The (110) facet of Ag1 Mg1 Pd1 Y1 (F-43m) (21.6 Å film) was studied in HSE03, where its electron work function equals 3.31 eV.

Within r2SCAN, the (0001) surface of VNi3 (P63/mmc) (8.2 Å film) is found to have an electron work function of 5.04 eV.

The (110) surface of MgY2Ag (P4/mmm) (7.8 Å film) was studied in HSE06, where its electron work function equals 3.49 eV.

The (110) surface of Rh4PtAl5 (P4/mmm) (6.2 Å film) was studied in r2SCAN, where its electron work function equals 4.84 eV.

The (001) surface of Fe2GeO5 (Cmcm) (14.2 Å film) was studied in PBEsol, where its electron work function equals 5.88 eV.

The (10-10) facet of Au2 Cu1 Sc3 Zn3 (P-62m) (18.2 Å film) was studied in LDA, where its electron work function equals 3.92 eV.

Within HSE12s, the (100) facet of P2 Sc1 Ti2 Zr1 (I4mm) (5.5 Å film) is found to have an electron work function of 3.56 eV.

The (001) facet of Cr1 W1 (P4/nmm) (18.0 Å film) was studied in MS-PBEl, where its electron work function equals 4.21 eV.

The (110) facet of Ga1 Ni2 Sc3 (P4/mmm) (6.7 Å film) was studied in BEEF-vdW, where its electron work function equals 3.80 eV.

As_Se (next to 2 Mo and 1 Zr) in a sheet of Mo1 Se4 Zr1 (1 in 24) was studied in PBEsol (remark: doubtful: a missing or small moment may come from starting with too little spin, or none), where its electron work function equals 5.34 eV.

The (110) surface of MoNi2Cu (P4/mmm) (5.5 Å film) was studied in LDA, where its electron work function equals 4.90 eV.

Within HSE06+D3(BJ), a 2D form of Hf2 Se2 Te4 Ti1 (C2/m) (1 layer) is found to have an electron work function of 4.90 eV.

A sheet of Hf3V2S10 (C2/m) (1 layer) was studied in r2SCAN+D3(BJ), where its electron work function equals 6.31 eV.

Nb substituting for W in a sheet of Ag2WSe4 (1 in 4) was studied in r2SCAN+rVV10, where its electron work function equals 5.74 eV.

The (001) facet of Au6 Cu1 In2 (P4_2/mnm) (6.0 Å film) was studied in PBEsol, where its electron work function equals 4.70 eV.

Within optB86b-vdW, the (001) surface of Ir2Rh (Immm) (4.0 Å film) is found to have an electron work function of 5.14 eV.

Within r2SCAN+SOC, the (110) surface of Ba3Ca (P4/mmm) (16.9 Å film) is found to have an electron work function of 2.44 eV.

The (110) facet of Au1 Pd4 W1 (Pmmm) (4.5 Å film) was studied in PBEsol, where its electron work function equals 5.09 eV.

The (010) facet of Cu1 Te3 Ti1 Tl1 (P2_1/m) (5.8 Å film) was studied in r2SCAN+SOC, where its electron work function equals 4.85 eV.

Within TASK, the (11-20) surface of KRhF6 (R-3m) (3.8 Å film) is found to have an electron work function of 7.68 eV.

Within HSE06, the (110) surface of TiVRhGa (F-43m) (8.6 Å film) (remark: doubtful: this k-mesh is coarse for a metal) is found to have an electron work function of 4.41 eV.

Within r2SCAN+D3(BJ), the (010) surface of Sc4CN (C2/m) (9.7 Å film) is found to have an electron work function of 3.11 eV.

Within optPBE-vdW, the (110) surface of RhPt4Al5 (P4/m) (19.1 Å film) is found to have an electron work function of 4.63 eV.

Within HSE06, the (110) surface of Ta2NbRu (Fm-3m) (6.8 Å film) is found to have an electron work function of 4.63 eV.